Calculated properties

## TiHf2S4Se2 (P-3m1)
vdW-DF3-opt1 results
V/N: 21.7 Å3/atom

## C54-titanium disilicide, +1.2% uniaxial strain along [100]
AM05 results
average DOS within approximately ±0.2 eV of the Fermi level: 0.361 states/eV per atom
strain energy per atom: 1.908 meV per atom
uniaxial stress (tension positive): 3.772 GPa

## Pd2Ni4ZnCd5 (I4/mmm)
LDA (VWN) results
average DOS within approximately ±0.4 eV of the Fermi level: 0.429 states/eV per atom

## Sr2SnO4 (strontium orthostannate) (Cmce, #64), -3% biaxial strain in the (100) plane
DFT (r2SCAN) results
strain energy per atom: 22.25 meV per atom
average in-plane stress (tensile positive): -8.365 GPa

## ordered Mg0.25Zn0.5Cd0.25S0.5Se0.5 (Pm, #6)
hybrid DFT (HSE06) results
calculated electronic band gap: 2.53 eV

## Y2RuNiZn (Imm2, #44), -2% biaxial strain in the (001) plane
hybrid DFT (HSE06) results
average DOS within approximately ±0.2 eV of the Fermi level: 0.444 states/eV per atom
strain energy per atom: 8.674 meV per atom
average in-plane stress (tensile positive): -3.612 GPa

## Ti4InMgC2 (P-6m2, #187)
DFT-PBEsol results
B_0: 118 GPa

## SrAgBr6 (P-1, #2)
SOGGA results
heat of formation: -1.01 eV atom⁻¹

## NbAsP (P4/nmm, #129), on the lattice of HfAsP
DFT-PBEsol results
bulk resistivity × MFP, c direction: 24.29 10⁻¹⁶ Ω m²

## CaRh2TlSi (I4mm, #107), at 5 GPa
hybrid DFT (HSE06) results
calculated electronic band gap: 0.00 eV

## La2ScSbTe6 (Cm, #8)
rVV10 results
directional harmonic mean hole mass ⟨1/m_h*⟩⁻¹: 0.704 mₑ

## Be4SeO3 (P-43m, #215)
DFT (r2SCAN) results
maximum phonon frequency at Γ (simulation cell): 961.1 cm-1
mixing energy relative to BeSe and BeO in the F-43m structure: 456.5 meV per atom